compound & case & theory & shortest interfacial Al-S bond, adsorbate Al to substrate S [Å] & largest change in aluminum-chlorine bond length on adsorption [Å] & largest change in aluminum-carbon bond length on adsorption [Å] \\
\hline
AlMe2Cl adsorbed on a free monolayer of MoS2 & coverage 0.72 per nm², intact & r²SCAN+rVV10 & 2.73 & 0.027 & 0.010 \\